First-principles data

Calculations on interstitial H in amorphous In-Si-O with an In/Si atomic ratio of 14/1 (S2 (152-atom structural model)) with HISS (remark: a learned potential made the glass; the activation energy is too high, to judge by measurements on In-Ga-Zn oxides) yield a macroscopic migration barrier, highest saddle on the easiest long-range path minus deepest-site energy, q = +1 of 1.33 eV.